Computed values

Crystal, Symmetry, Theory, Density [g/cm³], Energy above competing phases [meV/atom], Cohesive energy [eV/atom]
Mg30SnSe32, Pm-3m, r2SCAN+rVV10, 4.29, 25, 3.69